Calculated properties

When a V_O+2H complex in a-InGaZnO4 (mean over sites, EF = E_CBM, vs. ½O2 and ½H2) is calculated with DFT-r2SCAN (remark: a learned potential made the glass; not checked against measurements), the formation energy (charge +2) is 2.44 eV. We ran rev-vdW-DF2 on c-[CCCH(O)CHCHCH]* → CCHCHCHCH(C)O* on Ru(10-11) and found that its C-C distance in the transition state (breaking bond) is 2.02 Å, its magnitude of the transition state's imaginary frequency (rigid slab) is 430 cm-1, its net Bader charge on the adsorbate in the transition state is -1.34 e and its zero-point correction to the forward barrier is -0.06 eV. We ran transition-state theory on optB88-vdW//r2SCAN+rVV10 on the reaction C4H9S* → C4H8 + S* + H* at a full inhibitor layer of butanethiol (bound by BuSH + OH* → C4H9S* + H2O; 3.3 per nm²) on amorphous HfO2 with 6.7 OH per nm² (1.19 nm² cell) (remark: r2SCAN+rVV10 missed its lab check on layers' densities and losses; one patch of a glass that a learned potential made; with estimated vibrations) and found that its log10 of the rate constant of the forward reaction in s⁻¹ (250 °C) is -5.4. When the etch step (*O)2Si(OH)2 + HF(g) + H2O(g) → (*O)SiF(OH)2 + *OH + H2O(g) (HF breaking the Si-O back bond, with H2O as the proton's relay) on α-quartz SiO2(0001) with 9.7 geminal silanols per nm² (1.44 nm² cell) is calculated with r2SCAN+rVV10, the length of the new Si-F bond in the product is 1.59 Å and the length of the new O-H bond in the product is 0.97 Å.